Formula	Space group	Case	Method	Remark	Result	observed
TaW₅(100) surface	P2/m	5.5 Å thick	EAM (force field)	-	surface energy 3.2 J/m2	-
TaMoC₂	P-6m2	neutral Mo monovacancy (VMo), 36-site supercell, all Δμ = 0 relative to the elemental phases	r2SCAN	-	formation energy 5.7 eV	-
MnTe	Cmcm	S replacing Te (STe), 1-in-16 replacement	HSE06	-	net spin moment of the cell 0.000 μB; largest spin moment on one atom 4.331 μB	-
Ga₂AlSb₃(11-20) surface	P3m1	8.8 Å thick	HSE06@PBE	-	calculated band gap 1.3 eV	-
KFeSe₂	C2/c	-	RPBE	-	largest spin moment on one atom 3.167 μB	ordered moment = 3 μB (for Fe, moment perpendicular to chain)
Fe(111) surface	Fm-3m	3.9 Å thick	PBE	doubtful: it includes the strain energy of another functional's geometry	surface energy 2.5 J/m2	Fe (phase not stated): mean surface energy = 2 J/m² (high temperature, creep of wires)
monoclinic ZnWO₄(001) surface	-	10.0 Å thick	SevenNet-l3i5 (machine-learned potential)	-	surface energy 0.9 J/m2	-
CrB-type VB(001) surface	Cmcm	7.4 Å thick	PBE	-	density of states within about 0.2 eV of the Fermi level 0.431 states/eV per atom	-
AgAlSSe	Cc	-	LDA	-	calculated band gap 1.7 eV	-
Cu₂As	P4/nmm	-	PBEsol	-	density of states within about 0.2 eV of the Fermi level 0.324 states/eV per atom	-
La7Sc	P-6m2	-	PBEsol	doubtful: the cell and its end members may not have kept one structure	energy of mixing from Sc and La in the P63/mmc structure 18.40 meV/atom	-
InGaZnO₄(11-20) surface	R3m	6.6 Å thick	revPBE+D3	-	electron affinity 4.4 eV	-